Compound	Space group	Case	Theory	Remark	Result
Ba2H2BrI	P4mm	-	DFT-LDA	-	computed energy gap 2.41 eV
rubidium hexabromotitanate(IV)	I4/m	lattice parameters set to Rb$_{2}$ZrBr$_{6}$ values	r2SCAN meta-GGA	without LO-TO splitting	highest Γ-point phonon frequency 251 cm^-1